| Compound | Symmetry | Functional | Formation enthalpy [eV/atom] |
|---|---|---|---|
| MnPd2F6 | P42/mnm | r²SCAN | -1.92 |
| Sr<sub>2</sub>Bi<sub>2</sub>O<sub>2</sub>Se<sub>3</sub> | #12 | r²SCAN | -1.69 |